Simulation summary

| compound | space group | system | method | N(E) within ~0.4 eV of E_F [states/eV per atom] |
|---|---|---|---|---|
| Sr3CuSn3 | No. 2 | point defect Ba_{Sr} (14-fold site), on 1 of 12 sublattice sites | r2SCAN | 0.326 |
| Pd3S | Cmcm | Sb substituting for Pd (9-fold site), 1 in 24 | HSE06 | 0.355 |